First-principles data

At the r²SCAN level, indium arsenide (F-43m, No. 216) (in shear on (001) along [110], other stresses relaxed) shows a deformation energy (21% strain in shear) of 140.1 meV per atom, a deformation energy (24.5% strain in shear) of 184.9 meV per atom, a deformation energy (28% strain in shear) of 233.3 meV per atom, a deformation energy (31.5% strain in shear) of 283.3 meV per atom, a deformation energy (35% strain in shear) of 333.2 meV per atom and a deformation energy (38.5% strain in shear) of 393.9 meV per atom. At the r²SCAN level, titanium aluminide (P4/mmm, No. 123) (L10 structure, in tension along [110], other stresses relaxed) shows an energy relative to the unstrained structure at 1% tensile strain of 0.8 meV per atom, an energy relative to the unstrained structure at 2.5% tensile strain of 5.0 meV per atom and an energy relative to the unstrained structure at 5% tensile strain of 18.2 meV per atom. According to r²SCAN, silicon carbide (P63mc, No. 186) (wurtzite structure, in tension along [0001], other stresses relaxed) has an energy relative to the unstrained structure at 15% tensile strain of 301.6 meV per atom, an energy relative to the unstrained structure at 16.2% tensile strain of 339.9 meV per atom and an energy relative to the unstrained structure at 17.5% tensile strain of 377.1 meV per atom. According to r²SCAN, ruthenium (P63/mmc, No. 194) (in shear on (11-20) along [0001], other stresses relaxed) has a deformation energy (1.4% strain in shear) of 1.6 meV per atom, a deformation energy (3.5% strain in shear) of 10.2 meV per atom, a deformation energy (7% strain in shear) of 39.8 meV per atom and a deformation energy (10.5% strain in shear) of 85.7 meV per atom. According to r²SCAN, ordered Al-for-Mo substitution (1 per 16 Mo sites) in molybdenum (Im-3m, No. 229) (neutral Mo15Al cell of symmetry Pm-3m, in tension along [100], other stresses relaxed) has an energy relative to the unstrained structure at 13.6% tensile strain of 221.9 meV per atom, an energy relative to the unstrained structure at 15% tensile strain of 257.1 meV per atom and an energy relative to the unstrained structure at 17.5% tensile strain of 314.4 meV per atom.